Simulation summary

r²SCAN+rVV10 predicts that the band of the O-H stretch of OH bonded to Hf (one mode per cell) at the reacting site after the step Hf-O-H* + Zr(NMe2)4 → Hf-O-Zr(NMe2)3* + HNMe2 (earlier: HfCl4 binds at O-H and loses Cl as HCl, then H2O replaces the grafted group's Cl with OH, releasing HCl (three times)) on α-cristobalite SiO2(101) with a single-silanol density of 4.9 nm⁻² (1.6 nm² cell) (remark: the product may have lower forms) has a mean bond length ⟨r⟩ of the stretching bonds of 0.958 Å and a longitudinal interatomic force constant (Cartesian IFC) of the bond of 51.3 eV/Å².